DFT results

With GGA-PBEsol, we obtain for the band of the Si-O stretch of OH bonded to Si (mixed with the motion of the slab's own bonds; one mode per cell) at the reacting site before the step O-MoCl4* + H2S → O-MoCl3(SH)* + HCl (earlier: MoCl5 binds at O-H and loses Cl as HCl) on α-cristobalite SiO2(101) surface with 4.9 single silanol groups per nm² (cell covering 1.6 square nanometres) (remark: such values missed their lab check in r2SCAN+rVV10) a ν̃_harm of 890 1/cm.